First-principles data

ordered PbS0.4Te0.6 (space group C2/m), substitutional bismuth on the tellurium site (site 1 of 2), substitution level 1/9; HSE06 hybrid DFT (remark: doubtful: it includes the strain energy of another functional's geometry); substitution energy: 1.91 eV